Calculated properties

crystal; symmetry; system; method; remark; result
hydroxylated wurtzite ZnO(0001) (5.6 bridging OH/nm²); -; "surface O atom (bonded to H and 2 Zn; accepting an H bond from O; 0.2 Å above the adsorbate-free surface's top heavy atom) beside intact adsorbed SiHCl3, coverage 0.92 per nm²"; HSE06 ΔSCF on r2SCAN+rVV10 geometries; "its lab check passed, but had no case like this; the slab has an unscreened polarization field; the slab's own field lowers the top's lines by roughly 0.2 eV against the substrate's; at best metastable, as a reacted form is lower; a bond of the surface opens"; "O 1s binding energy (referenced to the vacuum level of the adsorbate-free surface, calibrated to one measured line) 534.68 eV; ΔE_B(O 1s) relative to the substrate line 1.57 eV"
Ta(NMe2)5 adsorbed on fluorinated rutile TiO2(110), with 5.2 terminal F and 5.2 bridging F per nm²; -; coverage 0.87 per nm², intact; r2SCAN+rVV10; "the gap nearly closes, so it's sensitive to the cell and method; the surface is metastable, as it has a lower form; at best metastable, as a reacted form is lower in r2SCAN+rVV10"; "shortest nonbonded H···F distance between adsorbate H and surface F 2.13 Å; largest change in Ta-N bond length on adsorption 0.069 Å; largest change in C-N bond length on adsorption 0.016 Å; largest change in C-H bond length on adsorption -0.012 Å"
monoclinic HfO2; P21/c; Sn on Hf's site next to interstitial H, net spin 1 μB at charge 0 and 0 μB at charge -1, in a metastable form at charge -1; HISS; "one charge is never the lowest (negative U); such barriers missed their lab check, and real ones can be far lower"; "classical barrier to electron trapping by the defect in charge state 0, from configuration-coordinate curves 0.08 eV; Marcus barrier for electron capture in charge state 0 0.05 eV"
CH4 adsorbed on bare IrO2(110); -; coverage 0.83 per nm², intact; rev-vdW-DF2; the thin slab distorts; shortest adsorbate–surface H–Ir distance 1.88 Å
GaN(0001), with OH on three in four of the top Ga atoms and H2O on the rest; -; reaction O-H* + InMe3 → O-InMe2* + CH4 (first ligand exchange), 1.05 nm² cell; RPBE//r2SCAN+rVV10; "not checked against measurements; other bonds change too; the polar slab has an unscreened field"; "E_ads before reaction (negative = bound) 0.21 eV; reaction energy from separated reactants to separated products -1.19 eV; reaction energy from separated reactants to adsorbed products, before desorption -1.06 eV; desorption energy of the gas-phase product -0.12 eV"
dissociation of adsorbed RuCl₂(CO)₃ into adsorbed RuCl(CO)₃ and Cl on Si-precovered Ru(0001) (11.8 Si atoms per nm²); -; 1.02 nm² cell; RPBE//rev-vdW-DF2; "the layer has a lower arrangement that the search missed; an earlier saddle may be higher"; "transition-state energy referenced to the vapour-phase reactant -1.90 eV; transition-state energy relative to that on the clean surface, both referenced to the gas phase 0.78 eV"
cubic yttrium sesquioxide; -; defect pair of interstitial O and interstitial O, charge +1, spin 1/2, about C1 symmetry, nucleus: Y with 6 O at 2.16 to 2.32 Å, 2.3 Å from the atom with the most spin; PBEsol on HSE06 geometries; -; Voronoi spin population of the atom -0.003 electrons
gas-phase ligand exchange CoCp2 + Al(CH3)3 → Co(CH3)Cp + Al(CH3)2Cp; -; -; PBE0-D3(BJ)//ωB97X-D3(BJ); not checked against measurements; enthalpy of TS 1 of 2 at 298 K relative to the separated reactants, quartet surface 14.2 kJ/mol
MoOF₄* dissociation to MoOF₃* + F* on C₂H₅/Mo(110) with 3.6 C₂H₅ species/nm²; -; 1.12 nm² cell; optB88-vdW//rev-vdW-DF2; "the same calculation in rev-vdW-DF2 missed its lab check on clean surfaces' barriers; the barrier may be too high, as the path starts above the reactants' lowest state"; "transition-state energy referenced to the vapour-phase reactant -3.17 eV; transition-state energy relative to that on the clean surface, both referenced to the gas phase 0.36 eV"
t-ZrO₂ (space group P42/nmc) with uncompensated vacancies on 1.56% of the O sublattice; -; clamped to the polar phase's (001) plane at -2% biaxial strain, in its own lowest orientation, Zr32O63 cell; r2SCAN+rVV10; this method missed its lab check; energy relative to the polar orthorhombic Pca2_1 film 13.3 meV per formula unit
amorphous InGaZnO₄ slab bearing 6.9 OH per square nanometer of surface; -; band of the antisymmetric Mo-O stretch of O bonded to Mo (one mode per cell) at the reacting site after the step O-H* + MoO2Cl2 → O-MoO2Cl* + HCl, 1.2 nm² cell; r2SCAN+rVV10; "one small patch, and a learned potential made the glass; the product may have lower forms"; "mean bond length ⟨r⟩ of the stretching bonds 1.707 Å; Cartesian IFC between the bonded atoms in the bond direction 43.5 eV/Å²"
Si(100)-(2×1), with one Br on each dimer atom; -; one impact of a neutral 25 eV Ar atom, incident along the normal, aimed at a point 0.1 Å from the middle of the widest gap between the top atoms, on a line that passes 1.90 Å from Si 1.2 Å below the top and 0.15 Å from Si 2.5 Å below the top, slab at 0 K, depths below the host's highest atom, negative above it; r2SCAN molecular dynamics; one trajectory, not a mean; "kinetic energy of the projectile at t = 1.2 fs 25.04 eV; kinetic energy of the projectile at t = 7.1 fs 25.00 eV; kinetic energy of the projectile at t = 13 fs 24.68 eV; kinetic energy of the projectile at t = 19 fs 23.79 eV; kinetic energy of the projectile at t = 25.1 fs 22.71 eV; kinetic energy of the projectile at t = 31.4 fs 22.63 eV"
wurtzite-type AlN doped with zinc on 4.17% of the cation sites and oxygen on 4.17% of the anion sites; -; stress-free, one quasi-random Al46Zn2N46O2 cell, uniform polarization reversal through the layered hexagonal structure; r2SCAN; "the same calculation in r2SCAN+rVV10 missed its lab check; real films switch at far lower fields"; "intrinsic coercive field for forward switching, from the steepest slope of the energy path 32.0 MV/cm; theoretical intrinsic coercivity from the steepest slope of the polarization-reversal path, backward 32.3 MV/cm"
α-cristobalite SiO₂(101) with a single-silanol density of 4.9 nm⁻²; -; band of the O-H stretch of weakly hydrogen-bonded OH bonded to Si (2 modes per cell) at the reacting site before the step O-HfCl3* + HCOOH → O-HfCl2(O2CH)* + HCl (earlier: HfCl4 binds at O-H and loses Cl as HCl), 1.6 nm² cell; PBEsol; -; mean bond length ⟨r⟩ of the stretching bonds 0.978 Å
clean Si₀.₇₅Ge₀.₂₅(001)-(2×1) surface; -; band of the wag of AsH2 bonded to Si (one mode per cell) at the reacting site after the step AsH3(g) → AsH2* + H* (at the two atoms of one dimer (bare Si and bare Si)), 2.4 nm² cell; PBEsol; "not checked against measurements; the product may have lower forms"; per-cell infrared absorption intensity for light polarized normal to the surface 3.8 km/mol
gaseous TiEt; -; name: ethyltitanium; G0W0@ωB97X-D3(BJ)//ωB97X-D3(BJ); not checked against measurements; "negative of the energy of occupied level 1 relative to vacuum, counted from the highest, degenerate levels grouped 6.4 eV; negative of the energy of occupied level 2 relative to vacuum, counted from the highest, degenerate levels grouped 7.1 eV; negative of the energy of occupied level 3 relative to vacuum, counted from the highest, degenerate levels grouped 8.3 eV; negative of the energy of occupied level 4 relative to vacuum, counted from the highest, degenerate levels grouped 8.5 eV; negative of the energy of occupied level 5 relative to vacuum, counted from the highest, degenerate levels grouped 11.9 eV; negative of the energy of occupied level 6 relative to vacuum, counted from the highest, degenerate levels grouped 12.2 eV"
transition state of the gas-phase protolysis Ti(CH3CH(CH3)O)4 + HCOOH → Ti(CH3CH(CH3)O)3(HCOO) + CH3CH(CH3)OH; -; singlet path; ωB97X-D3(BJ); -; "Ti···O separation in the bond undergoing cleavage 1.96 Å; Mayer bond order of the scissile titanium–oxygen bond 0.57; H···O separation in the bond undergoing cleavage 1.15 Å; Mayer bond order of the scissile hydrogen–oxygen bond 0.63; d(Ti–O) of the forming bond 2.27 Å; Mayer bond order of the developing titanium–oxygen bond 0.29"
shorted metal-ferroelectric-metal structure of Pca2_1 ZrO₂(001) with Ti-terminated TiN(111) as top and bottom electrodes; -; 8 cation planes thick, rock-salt TiN strained to fit the film, abrupt single-domain model, polarization counted from cubic fluorite, with 1/2 O added for each outermost cation at its top interface, polarized away from the top interface; PBEsol on r2SCAN+rVV10 geometries; "not checked against measurements; includes any change in the interface's reconstruction"; oxidation energy of the stoichiometric interface (relative to O₂ at 0 K, uncorrected) -5.34 eV per O added
amorphous mixed oxide of indium, gallium and zinc in the atomic proportions 2:3:1; -; "In atom (neighbours O at 2.08, 2.10, 2.13, 2.19 and 2.31 Å; nearest metal Ga at 3.03 Å; 5.51 Å from the defect) at an O vacancy holding one H (charge 0; as H on metal; the missing O was bonded to 1 In and 2 Ga; nearest metals Ga at 1.8 Å, Ga at 2.0 Å, In at 2.5 Å, In at 2.6 Å and Ga at 3.5 Å)"; r2SCAN; "a learned potential made the glass; it may ionize in a larger cell; this form is never the stable one in HSE06"; "atomic s spin population ρ_s in the PAW sphere 0.011 electrons; p contribution to the atom's net spin in its projector augmented-wave (PAW) sphere 0.002 electrons; spin-up minus spin-down d occupation in the atom's PAW sphere 0.000 electrons"
Mg_Ga with added H near the a-HfO₂/a-InGa₃Zn₂O₈ interface; -; 2.9 Å into the amorphous InGa3Zn2O8 from interface 1; HSE06; "one site in one model; a metastable level; its depth differs with its charge; this method missed its lab check"; thermodynamic transition level ε(+1/0) relative to the valence band maximum of amorphous InGa₃Zn₂O₈ 1.05 eV
clean monoclinic ZrO₂(-111) surface; -; "Cl atom (bonded to Mo, and to Zr of the surface; Cl-Mo 2.59 Å, Cl-surface Zr 2.68 Å) of intact adsorbed MoOCl4, coverage 0.75 per nm²"; r2SCAN+rVV10; partly dissociated, with a bond stretched by over 18%; height above the topmost non-hydrogen atom of the adsorbate-free surface 1.3 Å
ruthenium monoaluminide (RuAl); Pm-3m; kink in a step parallel to the [1-11] direction on the (110) facet, unreconstructed, from the vicinal (6 5 -2) surface with kinks 8.6 Å apart and terraces 8.0 Å wide, the sort of kink that has 0.5 fewer Al atoms than the crystal and its terraces would have, for the Ru atom with 12 neighbours within 3.09 Å; PBEsol; -; "outward displacement from the bulk position normal to the vicinal surface 0.16 Å; mean bond-length relaxation (d − d_bulk)/d_bulk 0.7 %; ε_d − E_F (occupied states only) -2.25 eV"
protonolysis reaction InF₃ + CH₃CH(CH₃)OH → In(CH₃CH(CH₃)O)F₂ + HF in the gas phase; -; -; ωB97M-V//ωB97X-D3(BJ); -; "enthalpy change from reactants to products at 298 K 12.1 kJ/mol; ΔG_r at 1 bar and 100 °C 23.5 kJ/mol; ΔG_r at 1 bar and 200 °C 27.3 kJ/mol; ΔG_r at 1 bar and 300 °C 31.1 kJ/mol; ΔG_r at 1 bar and 400 °C 34.9 kJ/mol"
zinc-blende ZnSe; -; P at the Se position, net spin 1 μB at charge 0 and 0 μB at charge -1; r2SCAN; depends on the cell's size; "ΔQ in the one-dimensional configuration coordinate diagram (0/-1) 1.23 amu^½ Å; peak atomic displacement for the 0/-1 charge-state pair 0.05 Å"
amorphous oxide of In and Zn in the atomic ratio 1:5; -; "O atom (bonded to 2 In and 2 Zn; 3.94 Å from the defect) at interstitial H (charge +1; as a hydroxyl; nearest metals Zn at 2.3 Å, Zn at 2.4 Å, In at 2.5 Å, In at 2.7 Å and Zn at 2.9 Å)"; HSE06 on r2SCAN geometries; "such values missed their lab check; a learned potential made the glass"; NQCC C_Q for ¹⁷O 2.48 MHz
free-standing Janus WSSe ML (2H) containing Cr at one W site; -; -; r2SCAN+rVV10; such values missed their lab check; "(2-/-) charge transition level above the VBM 2.58 eV; (2-/-) charge transition level below the CBM -0.73 eV; ε(-1/-2) vs. vacuum -3.09 eV"
wurtzite AlN; P63mc; Ca on Al's site next to interstitial H, charge +1, spin 1/2, about C1 symmetry; DD-PBE0 on HSE06 geometries; -; "total aluminum spin population 0.00 electrons; total calcium spin population 0.05 electrons; total hydrogen spin population 0.00 electrons; total nitrogen spin population 0.95 electrons"
x = 1.75 composition of a-SiOₓ modeled by Si₄₀O₇₀; -; one triplet O2 molecule, at one cell's bottleneck, in a ring of 7 Si and 6 O atoms, centred 2.34 Å from the nearest atom of the undisturbed glass, closest contact O to O 2.63 Å; r2SCAN+rVV10; "not checked against measurements; the glass is a bond-switching model; the search can miss sites where the gas takes an electron or reacts"; "permeation activation energy E_P (maximum along the most favorable pathway through the glass, measured from the free gas) 0.20 eV; diffusion activation energy E_D (maximum along the most favourable pathway through the glass, measured from the most stable site) 0.51 eV; ZPVE contribution to the permeation energy barrier 0.04 eV"
SnS-type PbSnSSe monolayer with an upper Sn–S sublayer and a lower Pb–Se sublayer; -; in a form with no polar shift, on its own relaxed lattice; PBEsol; not checked against measurements; total energy with respect to the polar structure 27.11 meV per 4-atom cell
gas-phase NiCl₂···Zn(C₂H₅)₂ adduct formed prior to ligand exchange to Ni(C₂H₅)Cl and Zn(C₂H₅)Cl; -; triplet; ωB97M-V//ωB97X-D3(BJ); not checked against measurements; relative enthalpy ΔH at 298 K (isolated reactants taken as zero) -30.2 kJ/mol
reaction CoCp(CO)2* → Co(CO)2* + (Cp)* on Co(0001); -; -; optB88-vdW//rev-vdW-DF2; "the same calculation in rev-vdW-DF2 missed its lab check; the path may rise further; only an estimate, as no saddle converged"; "forward activation barrier from the adsorbed reactant 1.28 eV; transition-state energy referenced to the vapour-phase reactant -1.18 eV"
the reaction Si3H8* → SiH3SiH2* + SiH3* on Si-terminated tetragonal WSi2(112) precovered with 4.0 N(CH3)2 per nm²; -; 1.24 nm² cell; RPBE//rev-vdW-DF2; not checked against measurements; reaction energy for separately adsorbed reactants and products 0.58 eV